L12 YAl3 by PET-MAD-S 1.6 (machine-learned potential) → polycrystalline P-wave velocity 6.360 km/s, transverse acoustic velocity vT in polycrystalline form 4.018 km/s, Debye temperature ΘD from the average sound velocity 491.6 K